Formula, Case, Theory, Remark, Separation of the yttrium atom from its closest neighbor [Å]
isolated Y atom dissolved interstitially in a-C:H (H atomic fraction 36%), "charge +2, mean over cells' lowest sites", r2SCAN meta-GGA, this method missed its lab check; the glass is a bond-switching model; charge or spin leaves the guest in some cells, 2.25